Computed values

adsorbed C<sub>2</sub>H<sub>2</sub> on the silicon-terminated (210) surface of TiSi (indexed with b < c < a) by r2SCAN+rVV10//rev-vdW-DF2 (remark: the same calculation in rev-vdW-DF2 missed its lab check) -> E<sub>ads</sub> (negative if bound) -2.73 eV, E<sub>f</sub> (vs. CH<sub>4</sub>(g), H<sub>2</sub>(g)) 2.18 eV
CH<sub>3</sub>F on unpassivated RuAl(110), molecular adsorption, coverage 1.00 nm⁻² by rev-vdW-DF2 (remark: the same calculation in r2SCAN+rVV10 missed its lab check) -> adsorption energy E<sub>ads</sub> (negative = exothermic) -0.28 eV